Calculated properties

SevenNet-0 (machine-learned potential) gives Mn substituting for Ti (6-fold site) in Ti3Fe4P4 (Immm) (1 in 9) a substitution energy E_sub of 1.8 eV.
GGA-PBEsol predicts that Ir substituting for Zn (site 1 of 3) in α-Zn3P2 (P42/nmc) (1 in 24) has a substitution energy E_sub of 0.9 eV.